Computed values

orthorhombic W5Ta (Cmmm), 3 GPa by HSE06 → near-Fermi-level density of states (DOS, window half-width ≈ 0.2 eV) 0.262 states/eV per atom
Sr2Hg4AlInSi2 (C2) by r2SCAN+SOC → near-Fermi-level density of states (DOS, window half-width ≈ 0.2 eV) 0.236 states/eV per atom